DFT results

| Formula | Symmetry | Functional | Total EPC strength |
|---|---|---|---|
| LuGe3 | Cmcm | linear response in PBEsol | 0.51 |
| CaBN | Cmcm | linear response in PBEsol | 0.37 |
| HfTaNb<sub>4</sub> | P2/m | linear response in PBEsol | 1.17 |
| Y<sub>2</sub>PtZn | Fm-3m | linear response in PBEsol | 0.40 |